Calculated properties

At the r2SCAN level, the (20-1) surface of La5YIr3 (space group Cm) shows a surface energy γ of 0.5 J/m2.
At the r2SCAN level, the (10-1) face of Sc3Ti3C5 (space group Cm) shows a surface energy γ of 1.6 J/m2.
According to r²SCAN+rVV10, the (010) face of CaP2O6N2H6 (space group P21/c) has a surface energy γ of 0.8 J/m2.
According to r²SCAN+rVV10, the (010) surface of Cd5O2(PO4)2 (space group P21/c) has a surface energy γ of 1.0 J/m2.